| crystal | system | functional | remark | binding energy Eb of the hafnium 4f7/2 level with respect to the vacuum level of the surface without adsorbates (calibrated to one measured line) [eV] |
|---|---|---|---|---|
| (101) face of alpha-cristobalite SiO2 carrying 4.9 hydroxyls per square nanometre as single silanols | Hf atom (in C6H17HfN2Se; bonded to 2 N and Se, and to 2 O of the surface) of the adsorbed product of the step O-Hf(NEtMe)3* + H2Se → O-Hf(NEtMe)2(SeH)* + HNEtMe (earlier: Hf(NEtMe)4 binds at O-H and loses NEtMe as HNEtMe), coverage = 0.61/nm2 | r2SCAN ΔSCF on r2SCAN+rVV10 geometries | its lab check passed, but had no case like this; its calibration, in a metal, may not carry over; the product may have lower forms; less sure for a transition metal in a compound | 21.02 |
| hydroxylated m-HfO2(-111) slab with 2.3 singly coordinated and 2.3 bridge-bonded OH groups per nm² of surface | surface Hf atom (bonded to 6 O, and to O of the adsorbate; 1.8 Å below the adsorbate-free surface's top heavy atom) beside intact adsorbed EtCOOH, coverage = 0.76/nm2 | r2SCAN ΔSCF on r2SCAN+rVV10 geometries | its lab check passed, but had no case like this; its calibration, in a metal, may not carry over; at best metastable, as a reacted form is lower; less sure for a transition metal in a compound | 21.53 |